Computed values

Task: estimate the LAK on r2SCAN geometries result for an O atom (bonded to 1 In, 1 Ga and 1 Zn; 2.91 Å from the defect) at an O vacancy holding one H (charge -1; as H on metal; the missing O was bonded to 1 In, 1 Ga and 1 Zn; nearest metals Ga at 1.7 Å, In at 2.2 Å, Zn at 2.4 Å, Zn at 3.1 Å and Zn at 3.2 Å) in amorphous phase of In-Ga-Zn-O with 1:1:2 cation stoichiometry (remark: such values missed their lab check; a learned potential made the glass; it may ionize in a larger cell; metals trap two of the electrons, and in HSE06 such forms are almost never as stable as charge +1).
Answer: C_Q(¹⁷O) 5.12 MHz

Q: What does r²SCAN give for an O atom (bonded to 3 In and 1 Zn; 2.92 Å from the defect) at an O vacancy holding one H (charge -1; as H on metal; the missing O was bonded to 3 In; nearest metals In at 2.1 Å, In at 2.6 Å, In at 2.6 Å, Ga at 2.6 Å and Ga at 3.1 Å) in amorphous phase of In-Ga-Zn-O with 2:1:3 cation stoichiometry (remark: such values missed their lab check; a learned potential made the glass; the structure isn't a minimum in HSE06; it may ionize in a larger cell; metals trap two of the electrons, and in HSE06 such forms are almost never as stable as charge +1)?
A: The C_Q(¹⁷O) is 2.86 MHz and the EFG asymmetry parameter η is 0.35.

Task: estimate the PBEsol on r2SCAN geometries result for Ti on Si's site in NbSi2 (space group P6222) (rich limits set by the pure elements or spontaneous vacancies, ignoring other compounds) (remark: not checked against measurements).
Answer: defect formation energy of dissolved Ti, Nb-rich chemical potentials, bulk Ti reference 0.22 eV and defect formation energy of dissolved Ti, Si-rich chemical potentials, bulk Ti reference 1.20 eV

Task: estimate the HSE06 ΔSCF on r2SCAN+rVV10 geometries result for a C atom (in C6H17HfN2S; bonded to 3 H and N; one of 2 alike) of the adsorbed product of the step O-Hf(NEtMe)3* + H2S → O-Hf(NEtMe)2(SH)* + HNEtMe (earlier: Hf(NEtMe)4 binds at O-H and loses NEtMe as HNEtMe) on OH-terminated α-cristobalite SiO2(101) bearing 4.9 single Si–OH groups per square nanometer (surface coverage 0.61 nm⁻²) (remark: its lab check passed, but had no case like this; the product may have lower forms).
Answer: EB(C 1s) (adsorbate-free surface E_vac = 0, calibrated to one experimental line) 290.61 eV